Calculated properties

Calculations on a (001) film of MgTe (about 12 Å thick, with Se for the outermost Te) with HSE06@PBE yield an ionization energy of 5.3 eV. With PBEsol, we obtain for orthorhombic FeKCl3(0 0 1) [No. 62] (14.2-Å-thick slab) an ionization energy of 4.1 eV. Calculations on orthorhombic Zn3MgO4(0 1 0) [No. 38] (11.7-Å-thick slab) with PBEsol yield an ionization energy of 6.0 eV. With PBE, we obtain for a (110) surface slab of boron nitride (approximately 9 Å thick) an ionization energy of 6.6 eV. Calculations on orthorhombic LiBC5(0 1 0) [No. 38] (7.6-Å-thick slab) with RPBE yield an ionization energy of 5.2 eV. With revPBE+D3(BJ), we obtain for orthorhombic SnSeS(1 1 0) [No. 74] (13.3-Å-thick slab) an ionization energy of 5.7 eV. Calculations on trigonal Ge2SbAuTe5(11-20) [No. 156] (8.6-Å-thick slab) with PBEsol yield an ionization energy of 4.6 eV. With HSE06@PBE, we obtain for the (001) surface of cerussite (PbCO3) [Pnma] (17.1 Å film) an ionization energy of 7.3 eV. Calculations on rhombohedral GaInS3(11-20) [No. 161] (9.5-Å-thick slab) with PBE0@PBE yield an ionization energy of 7.5 eV. With PBE, we obtain for the (001) surface of ZrTiO4 [P21] (15.4 Å film) an ionization energy of 4.2 eV. With HSE03, we obtain for trigonal Pb3STe2(10-10) [No. 164] (11.7-Å-thick slab) an ionization energy of 4.9 eV. Calculations on a 2D form of BiScSb2Te6 with r2SCAN (remark: doubtful) yield an ionization energy of 5.1 eV. Calculations on a sheet of Bi5SbTe9 [Cm] (2 layers) with PBE+D3(BJ) yield an ionization energy of 4.9 eV. With r²SCAN+D3(BJ), we obtain for a 2D form of monoclinic MoWS2Se2 [No. 8] (layer number N = 1) (remark: doubtful) an ionization energy of 5.4 eV. Calculations on a 2D form of monoclinic Ni2CdBr6 [No. 12] (layer number N = 1) with rev-vdW-DF2 yield an ionization energy of 6.3 eV. With LDA, we obtain for a (11-20) surface slab of magnesium silicon arsenide (thickness t ≈ 10 Å (ordered-cell indices)) an ionization energy of 4.9 eV.